First-principles data

compound  symmetry  functional  calculated onset above band gap [eV]  onset of direct absorption at 10 per μm [eV]  direct absorption at 589 nm [per μm]  efficiency of an ideal solar cell 0.5 μm thick by direct absorption [%]
Cl6 Li1 Np1  C2/m  r²SCAN+rVV10 shifted to the HSE06 gap  0.53  3.41  0.00  5.3